With LAK ΔSCF on r²SCAN geometries, we obtain for the nearest metal to an H on metal at interstitial H (charge -1) in a-InGaZnO₄ (low density, 5.53 g/cc) (remark: not checked against measurements; a learned potential made the glass; without the cell's charged background, about 0.2 eV higher per unit of positive charge; most sites include a lasting rearrangement of the glass; most sites probably have a lower form) a ΔE_B(Ga 2p) relative to the Ga average in the defect-free film (mean of 7 sites where the atom is Ga) of -0.16 eV, a lowest shift in Ga 2p core-electron binding energy (ΔCEBE) among 7 gallium sites, measured from the gallium mean in the defect-free film of -0.43 eV, a shift in Ga 2p core-electron binding energy (ΔCEBE) from the Ga average of the film without defects, maximum of 7 gallium sites of 0.20 eV, a Ga 2p core-level shift (CLS) from the mean Ga 2p binding energy of the defect-free film, averaged over the 3 sites with 3 O and 1 H nearest neighbours of -0.13 eV and a Ga 2p core-level shift (CLS) from the mean Ga 2p binding energy of the defect-free film, averaged over the 4 sites with 4 O and 1 H nearest neighbours of -0.19 eV.